Within SevenNet-0 (machine-learned potential), Hf6RhIn2 intermetallic (P-62m, no. 189) is found to have a shear modulus (VRH average) of 15.12 GPa, an isotropic Young's modulus in the Voigt–Reuss–Hill (VRH) scheme of 43.21 GPa, an elastic stiffness coefficient c11 of 114.2 GPa, an elastic stiffness coefficient c12 of 95.64 GPa, an elastic stiffness coefficient c13 of 92.84 GPa and an elastic stiffness coefficient c33 of 123.2 GPa. Within SCAN0, the potassium copper gallium fluoride KCuGaF6 (C2, no. 5) is found to have a highest spin magnetic moment among all atomic sites of 0.871 μB and a median optical transition energy of 20.92 eV.